Calculated properties

[r²SCAN+rVV10 with HSE06 band edges] magnesium antimonate (100) (P4₂/mnm)/ruthenium monosilicide (100) (P2₁3) stack: ΔE_v (MgSb₂O₆ relative to RuSi) = -3.35 eV, ΔE_c (MgSb₂O₆ relative to RuSi) = -0.779 eV
[r²SCAN+rVV10 with HSE06 band edges] yttrium nitride (100) (Fm3̄m)/InGaO₃ (0001) (P6₃/mmc) stack, coincidence cell 2: ΔE_v (YN relative to InGaO₃) = 3.27 eV, ΔE_c (YN relative to InGaO₃) = 1.04 eV
[r²SCAN+rVV10 with HSE06 band edges] beryllium oxide (101̄0) (P6₃mc)/calcium telluride (100) (Fm3̄m) stack, coincidence cell 2: ΔE_v (BeO relative to CaTe) = -4.13 eV, ΔE_c (BeO relative to CaTe) = 3.44 eV
[r²SCAN+rVV10 with HSE06 band edges] potassium zinc fluoride (110) (Pm3̄m)/La₂TiO₅ (100) (Pnma) stack: ΔE_v (KZnF₃ relative to La₂TiO₅) = -1.40 eV, ΔE_c (KZnF₃ relative to La₂TiO₅) = -0.119 eV
[r²SCAN+rVV10 with HSE06 band edges] SrAgP (0001) (P6₃/mmc)/barium fluoride (111) (Fm3̄m) stack: ΔE_v (SrAgP relative to BaF₂) = 7.79 eV, ΔE_c (SrAgP relative to BaF₂) = -0.0996 eV
[r²SCAN+rVV10 with HSE06 band edges] La₄Ti₃O₁₂ (011̄2) (R3̄)/silicon (110) (Fd3̄m) stack, coincidence cell 2: ΔE_v (La₄Ti₃O₁₂ relative to Si) = -3.00 eV, ΔE_c (La₄Ti₃O₁₂ relative to Si) = 0.375 eV
[r²SCAN+rVV10 with HSE06 band edges] Cmcm Ta3N5(001) on I41/a BaMoO4(101), fit 2: ΔE_v (Ta₃N₅ relative to BaMoO₄) = 2.93 eV, ΔE_c (Ta₃N₅ relative to BaMoO₄) = -0.361 eV
[r²SCAN+rVV10 with HSE06 band edges] barium sulfide (100) (Fm3̄m)/germanium dioxide (101̄1) (P3₁21) stack: ΔE_v (BaS relative to GeO₂) = 2.18 eV, ΔE_c (BaS relative to GeO₂) = -0.184 eV
[r²SCAN+rVV10 with HSE06 band edges] gallium phosphide (110) (F4̄3m)/copper aluminum disulfide (110) (I4̄2d) stack: ΔE_v (GaP relative to CuAlS₂) = 0.656 eV, ΔE_c (GaP relative to CuAlS₂) = -0.267 eV
[r²SCAN+rVV10 with HSE06 band edges] Ge₂ON₂ (110) (Cmc2₁)/ScAlN₂ (010) (Pmc2₁) [wurtzite (10-10)] stack, coincidence cell 2: ΔE_v (Ge₂ON₂ relative to ScAlN₂) = -0.660 eV, ΔE_c (Ge₂ON₂ relative to ScAlN₂) = -0.412 eV
[r²SCAN+rVV10 with HSE06 band edges] NdSF (001) (P4/nmm)/AlO₂H (100) (Pnma) stack (remark: 4f levels left out): ΔE_v (NdSF relative to AlO₂H) = 1.26 eV, ΔE_c (NdSF relative to AlO₂H) = -4.54 eV
[r²SCAN+rVV10 with HSE06 band edges] lanthanum oxybromide (001) (P4/nmm)/BaMg₂Sb₂ (0001) (P3̄m1) stack: ΔE_v (LaOBr relative to BaMg₂Sb₂) = -3.99 eV, ΔE_c (LaOBr relative to BaMg₂Sb₂) = -0.133 eV